Within HSE06 (partly with r2SCAN force constants) + T-matrix and Boltzmann transport, H<sub>i</sub> in zinc indium gallium oxide ZnInGaO<sub>4</sub> (space group R3m, rhombohedral) (ordered cell, q = +1, no phonon-electron scattering, isotropic average) (remark: the same calculation in r2SCAN missed its lab check on dopants that give free carriers; the defect's scattering is probably a little low; the real, disordered material conducts heat much less well; rough, as an atom is too loosely held to be harmonic) is found to have a threshold defect concentration (lowering the lattice thermal conductivity at 300 K by 10%) of 2.5e+19 cm⁻³ and a threshold defect concentration (lowering the lattice thermal conductivity at 300 K by 50%) of 5.4e+20 cm⁻³.